cinnabar (HgS), Pb_Hg defect, 1/12 substitution by DFT-r2SCAN (remark: doubtful: it includes the strain energy of another functional's geometry) => substitution energy -0.35 eV
Ge1 In2 Mn1 O6 (R3), Cu_Mn defect, 1/4 substitution by DFT-PBEsol => substitution energy 1.57 eV
Ga1 In2 Sb3 (P21), Al_Ga defect, 1/4 substitution by DFT-PBEsol => substitution energy -0.03 eV
Ga3 In3 P2 Sb4 (Cm), Si_In defect (site 3 of 3), 1/9 substitution by DFT-HSE06 => substitution energy 0.67 eV
ordered Sn0.4Si0.6 (Cm), As_Sn defect (site 1 of 4), 1/12 substitution by DFT-r2SCAN => substitution energy 0.49 eV
ordered Sc0.375In0.375Ga0.25N (P2/m), Sn_Ga defect (site 2 of 2), 1/4 substitution by DFT-PBEsol => substitution energy 1.34 eV
Ba2 Ga4 Pt5 (Fmmm), Al_Ga defect, 1/12 substitution by DFT-r2SCAN => substitution energy -0.33 eV
2H-WS2, Pb_W defect, 1/8 substitution by r2SCAN+D3(BJ) => substitution energy 6.93 eV